* O interstitial near the amorphous ZrO2/amorphous Al2O3 interface, 1.5 Å into the amorphous Al2O3 from interface 1, bonded to 1 Al + 3 Zr at charge +2, bonded to 3 Al + 1 Zr at charge -2: HISS (remark: one site in one model; shallow levels aren't counted; includes a wider rearrangement of the stack; the defect moves or rebonds away from this site; its depth differs with its charge) stable charge with the Fermi level at the VBM of amorphous ZrO2 2 e, stable charge with the Fermi level at the CBM of amorphous ZrO2 -2 e